First-principles data

IrRhPt2O8 (space group Pmmm) by MACE-MPA-0 (machine-learned potential) (remark: doubtful: the cell and its end members may not have kept one structure) -> mixing enthalpy with respect to Pmmm RhPtO<sub>4</sub> and Pmmm IrPtO<sub>4</sub> -2.656 meV atom⁻¹